Simulation summary

| formula | case | functional | remark | result |
|---|---|---|---|---|
| amorphous Si₂N₂O surface model with NH₂, OH and NH groups at respective areal densities of 1.7, 3.4 and 3.4 nm⁻² | MoCl5 adsorbed, 1.18 nm² surface unit cell | transition-state theory on rev-vdW-DF2//r²SCAN+rVV10 | not checked against measurements; includes a surface proton's move; one patch of a glass that a learned potential made; the slab has a lower form | Arrhenius activation energy E_a,des for desorption of the intact molecule, T = 250 °C 1.17 eV; 150 °C rate constant for desorption as the intact molecule, as log10(k/s⁻¹) 4.7; 250 °C rate constant for desorption as the intact molecule, as log10(k/s⁻¹) 7.4; 350 °C rate constant for desorption as the intact molecule, as log10(k/s⁻¹) 9.2; 450 °C rate constant for desorption as the intact molecule, as log10(k/s⁻¹) 10.5 |
| bare TiN(100) | GaCl3 adsorbed on a full inhibitor layer of aniline (bound by aniline → C6H6N* + ½ H2; 4.5 per nm²), less one molecule per cell,, 1.78 nm² cell | transition-state theory on r²SCAN+rVV10 | not checked against measurements; with estimated vibrations | Arrhenius activation energy E_a,des for desorption of the intact molecule, T = 250 °C 1.73 eV; log10 of the pre-exponential for desorption of the adsorbed molecule without reaction, in s⁻¹, at 250 °C 17.5; 150 °C rate constant for desorption as the intact molecule, as log10(k/s⁻¹) -3.1; 250 °C rate constant for desorption as the intact molecule, as log10(k/s⁻¹) 0.8; 350 °C rate constant for desorption as the intact molecule, as log10(k/s⁻¹) 3.5 |
| clean Cu(111) surface | Si(NCO)4 adsorbed on a full inhibitor layer of butanethiol (bound by BuSH → C4H9S* + ½ H2; 6.1 per nm²), less one molecule per cell,, 1.48 nm² surface unit cell | transition-state theory on r²SCAN+rVV10 | not checked against measurements; with estimated vibrations | Arrhenius activation energy E_a,des for desorption of the intact molecule, T = 250 °C 0.64 eV; log10 of the pre-exponential for desorption of the adsorbed molecule without reaction, in s⁻¹, at 250 °C 17.8; 150 °C rate constant for desorption as the intact molecule, as log10(k/s⁻¹) 10.1; 250 °C rate constant for desorption as the intact molecule, as log10(k/s⁻¹) 11.6; 350 °C rate constant for desorption as the intact molecule, as log10(k/s⁻¹) 12.6 |
| clean Rh(111) surface | bis(ethylcyclopentadienyl)ruthenium adsorbed on a full inhibitor layer of (dimethylamino)trimethylsilane (bound by SiMe3(NMe2) → SiC5H14N* + ½ H2; 2.0 per nm²), less one molecule per cell,, 0.99 nm² surface unit cell | transition-state theory on r²SCAN+rVV10 | not checked against measurements; crowded by its periodic images; r2SCAN+rVV10's magnetism here may be an artefact; with estimated vibrations | Arrhenius activation energy E_a,des for desorption of the intact molecule, T = 250 °C 1.09 eV; log10 of the pre-exponential for desorption of the adsorbed molecule without reaction, in s⁻¹, at 250 °C 18.2; 150 °C rate constant for desorption as the intact molecule, as log10(k/s⁻¹) 5.3; 250 °C rate constant for desorption as the intact molecule, as log10(k/s⁻¹) 7.8; 350 °C rate constant for desorption as the intact molecule, as log10(k/s⁻¹) 9.4 |
| a-MoO₃ surface (4.1 OH nm⁻²) representing the native oxide of molybdenum | HfCl4 adsorbed on a full inhibitor layer of bis(dimethylamino)dimethylsilane (bound by SiMe2(NMe2)2 + H* → SiC4H12N* + C2H7N; 2.0 per nm²), 1.46 nm² surface unit cell | transition-state theory on optB88-vdW//r²SCAN+rVV10 | not checked against measurements; one patch of a glass that a learned potential made; with estimated vibrations | Arrhenius activation energy E_a,des for desorption of the intact molecule, T = 250 °C 1.19 eV; 150 °C rate constant for desorption as the intact molecule, as log10(k/s⁻¹) 3.6; 250 °C rate constant for desorption as the intact molecule, as log10(k/s⁻¹) 6.3; 350 °C rate constant for desorption as the intact molecule, as log10(k/s⁻¹) 8.1 |
| OH-covered m-HfO₂(1̄11) (terminal hydroxyls: 2.3 nm⁻², bridging hydroxyls: 2.3 nm⁻²) | tetrakis(ethylmethylamido)hafnium adsorbed, 1.31 nm² surface unit cell | transition-state theory on r²SCAN+rVV10 | not checked against measurements | Arrhenius activation energy E_a,des for desorption of the intact molecule, T = 250 °C 2.29 eV; log10 of the pre-exponential for desorption of the adsorbed molecule without reaction, in s⁻¹, at 250 °C 25.2; 150 °C rate constant for desorption as the intact molecule, as log10(k/s⁻¹) -2.1; 250 °C rate constant for desorption as the intact molecule, as log10(k/s⁻¹) 3.1; 350 °C rate constant for desorption as the intact molecule, as log10(k/s⁻¹) 6.6; 450 °C rate constant for desorption as the intact molecule, as log10(k/s⁻¹) 9.2 |
| clean W(110) surface | triisobutylaluminium adsorbed on a full inhibitor layer of aniline (bound by aniline → C6H6N* + ½ H2; 2.7 per nm²), 1.48 nm² surface unit cell | transition-state theory on rev-vdW-DF2//r²SCAN+rVV10 | not checked against measurements; with estimated vibrations | Arrhenius activation energy E_a,des for desorption of the intact molecule, T = 250 °C 1.27 eV; 150 °C rate constant for desorption as the intact molecule, as log10(k/s⁻¹) 5.5; 250 °C rate constant for desorption as the intact molecule, as log10(k/s⁻¹) 8.5; 350 °C rate constant for desorption as the intact molecule, as log10(k/s⁻¹) 10.4 |
| a-Al₂O₃ slab with 7.2 surface OH per nm² | MoO2Cl2 adsorbed on a full inhibitor layer of octylphosphonic acid (bound by OctPO3H2 → OctPO3H2*; 4.5 per nm²), less one molecule per cell,, 1.11 nm² surface unit cell | transition-state theory on r²SCAN+rVV10 | not checked against measurements; one patch of a glass that a learned potential made; the reference layer relaxed to a lower form; the slab has a lower form; with estimated vibrations | Arrhenius activation energy E_a,des for desorption of the intact molecule, T = 400 °C 0.85 eV; log10 of the pre-exponential for desorption of the adsorbed molecule without reaction, in s⁻¹, at 400 °C 17.3; 250 °C rate constant for desorption as the intact molecule, as log10(k/s⁻¹) 9.0; 400 °C rate constant for desorption as the intact molecule, as log10(k/s⁻¹) 10.9; 550 °C rate constant for desorption as the intact molecule, as log10(k/s⁻¹) 12.0 |
| amorphous WO3 with 4.1 OH per nm² (a model of tungsten's native oxide), carrying the product of O-H* + Ru(EtCp)(NC4H4) → O-Ru(EtCp)* + pyrrole | H2 adsorbed, 1.46 nm² surface unit cell | transition-state theory on HSE06-D3(BJ)//r²SCAN+rVV10 | not checked against measurements; includes a rearrangement of the surface; one patch of a glass that a learned potential made; the reference surface relaxed to a lower form | Arrhenius activation energy E_a,des for desorption of the intact molecule, T = 250 °C 0.51 eV; 150 °C rate constant for desorption as the intact molecule, as log10(k/s⁻¹) 9.2; 250 °C rate constant for desorption as the intact molecule, as log10(k/s⁻¹) 10.3; 350 °C rate constant for desorption as the intact molecule, as log10(k/s⁻¹) 11.1; 450 °C rate constant for desorption as the intact molecule, as log10(k/s⁻¹) 11.7 |
| Si0.5Ge0.5(100), with OH on each dimer's Si and H on its Ge, on alternate sides of the row | bis(ethylcyclopentadienyl)ruthenium adsorbed on a full inhibitor layer of (dimethylamino)trimethylsilane (bound by SiMe3(NMe2) + H* → SiC3H9* + C2H7N; 3.3 per nm²), less one molecule per cell,, 1.22 nm² cell | transition-state theory on r²SCAN+rVV10 | not checked against measurements; one random arrangement of the alloy; with estimated vibrations | Arrhenius activation energy E_a,des for desorption of the intact molecule, T = 250 °C 0.81 eV; log10 of the pre-exponential for desorption of the adsorbed molecule without reaction, in s⁻¹, at 250 °C 18.2; 150 °C rate constant for desorption as the intact molecule, as log10(k/s⁻¹) 8.5; 250 °C rate constant for desorption as the intact molecule, as log10(k/s⁻¹) 10.4; 350 °C rate constant for desorption as the intact molecule, as log10(k/s⁻¹) 11.7 |
| bare Mo(110) | dicarbonyl(cyclopentadienyl)cobalt adsorbed, 1.12 nm² cell | transition-state theory on rev-vdW-DF2//r²SCAN+rVV10 | this method missed its lab check on desorption; a structure isn't fully relaxed; the adsorbed molecule has a nearly broken bond | Arrhenius activation energy E_a,des for desorption of the intact molecule, T = 250 °C 4.52 eV; 150 °C rate constant for desorption as the intact molecule, as log10(k/s⁻¹) -33.9; 250 °C rate constant for desorption as the intact molecule, as log10(k/s⁻¹) -23.6; 350 °C rate constant for desorption as the intact molecule, as log10(k/s⁻¹) -16.6; 450 °C rate constant for desorption as the intact molecule, as log10(k/s⁻¹) -11.6 |
| amorphous Si3N4 with 4.3 NH2 and 4.3 NH per nm² | tris(methylcyclopentadienyl)yttrium adsorbed, 1.16 nm² cell | transition-state theory on rev-vdW-DF2//r²SCAN+rVV10 | not checked against measurements; one patch of a glass that a learned potential made; the reference surface relaxed to a lower form; the slab has a lower form | Arrhenius activation energy E_a,des for desorption of the intact molecule, T = 250 °C 1.21 eV; 150 °C rate constant for desorption as the intact molecule, as log10(k/s⁻¹) 5.0; 250 °C rate constant for desorption as the intact molecule, as log10(k/s⁻¹) 7.7; 350 °C rate constant for desorption as the intact molecule, as log10(k/s⁻¹) 9.6; 450 °C rate constant for desorption as the intact molecule, as log10(k/s⁻¹) 10.9 |
| methyl-terminated amorphous SiO₂ with residual OH (2.8 Si-CH₃ and 1.4 OH per nm²), a model of SiOCH | Co(CO)3(NO) adsorbed on a full inhibitor layer of (dimethylamino)trimethylsilane (bound by SiMe3(NMe2) + H* → SiC3H9* + C2H7N; 0.7 per nm²), 1.45 nm² surface unit cell | transition-state theory on optB88-vdW//r²SCAN+rVV10 | not checked against measurements; one patch of a glass that a learned potential made; the slab may have a lower form; with estimated vibrations | Arrhenius activation energy E_a,des for desorption of the intact molecule, T = 250 °C 0.62 eV; 150 °C rate constant for desorption as the intact molecule, as log10(k/s⁻¹) 9.4; 250 °C rate constant for desorption as the intact molecule, as log10(k/s⁻¹) 10.8; 350 °C rate constant for desorption as the intact molecule, as log10(k/s⁻¹) 11.7 |
| bare cubic TaN(100), distorted | tris(acetylacetonato)ruthenium adsorbed, 1.54 nm² cell | transition-state theory on optB88-vdW//r²SCAN+rVV10 | not checked against measurements; a structure isn't fully relaxed; crowded by its periodic images; its electronic state is in doubt; the adsorbed molecule has a nearly broken bond; the ideal slab's distortion is peculiar to this cell | Arrhenius activation energy E_a,des for desorption of the intact molecule, T = 250 °C 6.53 eV; 150 °C rate constant for desorption as the intact molecule, as log10(k/s⁻¹) -52.6; 250 °C rate constant for desorption as the intact molecule, as log10(k/s⁻¹) -37.7; 350 °C rate constant for desorption as the intact molecule, as log10(k/s⁻¹) -27.7; 450 °C rate constant for desorption as the intact molecule, as log10(k/s⁻¹) -20.4 |
| clean Ru(0001) surface | MoO2Cl2 adsorbed on a full inhibitor layer of butanal (bound by butanal → C4H7O* + ½ H2; 3.8 per nm²), 1.57 nm² surface unit cell | transition-state theory on r²SCAN+rVV10 | not checked against measurements; with estimated vibrations | Arrhenius activation energy E_a,des for desorption of the intact molecule, T = 400 °C 1.39 eV; 250 °C rate constant for desorption as the intact molecule, as log10(k/s⁻¹) 4.0; 400 °C rate constant for desorption as the intact molecule, as log10(k/s⁻¹) 7.0; 550 °C rate constant for desorption as the intact molecule, as log10(k/s⁻¹) 8.9 |
| clean (010) surface of orthorhombic NiSi (Pnma, b < a and b < c) | MoO2Cl2 adsorbed on a full inhibitor layer of (dimethylamino)trimethylsilane (bound by SiMe3(NMe2) → SiC5H14N* + ½ H2; 0.9 per nm²), 1.13 nm² surface unit cell | transition-state theory on r²SCAN+rVV10 | not checked against measurements; the slab has a lower form; with estimated vibrations | Arrhenius activation energy E_a,des for desorption of the intact molecule, T = 400 °C 2.80 eV; log10 of the pre-exponential for desorption of the adsorbed molecule without reaction, in s⁻¹, at 400 °C 18.2; 250 °C rate constant for desorption as the intact molecule, as log10(k/s⁻¹) -8.8; 400 °C rate constant for desorption as the intact molecule, as log10(k/s⁻¹) -2.7; 550 °C rate constant for desorption as the intact molecule, as log10(k/s⁻¹) 1.1 |